Calculated properties

We ran optB88-vdW on Au2PTe3I2 (space group Pm) (remark: doubtful: the cell and its end members may not have kept one structure) and found that its energy of mixing from AuTe2I and AuP2I in the Pmma structure is 7.630 meV/atom.